First-principles data

## BiNiBa2O6 (space group Fm-3m), Ge_Ni center, 1 in every 4 substituted
DFT (r2SCAN) results
unit-cell parameter a: 8.189 Å
average distance from the dopant site to its 6 nearest neighbors: 1.915 Å
lattice volume change on a per-atom basis: 0.832 %

## auricupride (Cu3Au), Be_Au center, 1 in every 8 substituted
DFT (r2SCAN) results
unit-cell parameter a: 3.712 Å
average distance from the dopant site to its 12 nearest neighbors: 2.534 Å
lattice volume change on a per-atom basis: -1.933 %

## ordered PtSSe0.75Te0.25 (space group Pm), Cl_S center (site 3 of 4), 1 in every 8 substituted
r2SCAN+D3(BJ) results
unit-cell parameter a: 6.371 Å
b-axis lattice constant: 3.684 Å
cell length c: 10.41 Å
average distance from the dopant site to its 3 nearest neighbors: 2.598 Å
lattice volume change on a per-atom basis: 1.705 %

## CoCuSn4 (space group P4/mmm)
DFT (r2SCAN) results
unit-cell parameter a: 4.431 Å
cell length c: 6.269 Å
mass per unit volume: 8.058 g cm⁻³
nearest-neighbor distance averaged over all atoms: 2.696 Å
shortest interatomic contact: 2.686 Å